{"compound": "α-Al2O3", "system": "Ga_Al-Cu_i pair, charge +3, spin 1, about C1 symmetry, nucleus: Al with 6 O at 1.80 to 1.99 Å and 1 Cu at 2.28 Å, 2.28 Å from the atom with the most spin", "method": "PBEsol on HSE06 geometries", "²⁷Al quadrupolar coupling constant [MHz]": -1.02, "Voronoi atomic spin population ρ [electrons]": -0.004}
{"compound": "wurtzite AlN", "space_group": "P63mc", "system": "Sc on Al's site next to interstitial N, charge +1, spin 1, about Cs symmetry, nucleus: Al with 4 N at 1.86 to 1.94 Å, 4.41 Å from the atom with the most spin", "method": "PBEsol on HSE06 geometries", "²⁷Al quadrupolar coupling constant [MHz]": -4.33, "Voronoi atomic spin population ρ [electrons]": 0.004}